Computed values

formula; symmetry; case; method; formation energy [eV/atom]; observed
B₂O₃; P4₂/mnm; -; r2SCAN; -2.46; B2O3 (phase not stated): formation enthalpy = -305.4 kcal/mol, or -2.649 eV/atom (298 K)
thallium barium indium iodide Tl₃BaInI₆; I4mm; -; r2SCAN; -1.05; -
magnesium platinum antimonide Mg₄Pt₃Sb₄; I4̄2m; -; r2SCAN; -0.67; -
hafnium sulfide HfS₂; I4₁/amd; -; r2SCAN; -1.69; -
BaSiF₆; R3̄; -; r2SCAN+rVV10; -3.89; BaSiF6 (R-3m): formation enthalpy = -2894 kJ/mol, or -3.749 eV/atom (298 K)
lead titanium oxide Pb₃Ti₂O₇; Pmmn; -; r2SCAN+rVV10; -2.35; -
ThNI; P4/nmm; -; r2SCAN+rVV10; -2.06; -
trigonal Ge₂Sb₂Te₅; -; -; r2SCAN+D4; -0.07; formation enthalpy = -0.1107 eV/atom (layered tetradymite-like, 298 K, silver-saturated, extrapolated from 455-505 K, EMF of galvanic cells)
CsCuZrS3; Cmcm; -; r2SCAN; -1.50; -
intermetallic Lu₇Pd₃; P6₃mc; spin polarization neglected; r2SCAN; -0.56; -
Ca2Pt2Al; Immm; -; r2SCAN; -1.07; -
GeSeS; I212121; -; HSE06; -0.34; -
intermetallic LiIr₃CuZn; P6̄; -; PBE; -0.11; -
K₂P₂S₆; Immm; -; r2SCAN+rVV10; -0.80; -
Cs2YAcO4; P3m1; -; PBEsol; -2.57; -
terbium nickel hydride TbNi₂H₆; P4/mmm; -; r2SCAN; -0.28; -
calcium tantalum oxide CaTaO₃; Cmcm; -; r2SCAN+rVV10; -3.12; -
Na₂TiGeO₅; Ima2; -; r2SCAN; -2.41; -
potassium niobium tungsten oxide KNbWO₆; P2; -; r2SCAN; -2.60; -
potassium gallium antimonide K₂GaSb₂; Pnma; -; r2SCAN+rVV10; -0.53; -
Hg₂GeO₄; Fddd; -; r2SCAN+rVV10; -1.05; -
MgMoTe2Br2; P3m1; -; rev-vdW-DF2; -0.86; -
barium aluminum silicide Ba₆AlSi₅; Amm2; -; r2SCAN; -0.49; -
sodium calcium copper antimonide NaCa₂Cu₃Sb₃; P6₃22; -; r2SCAN; -0.61; -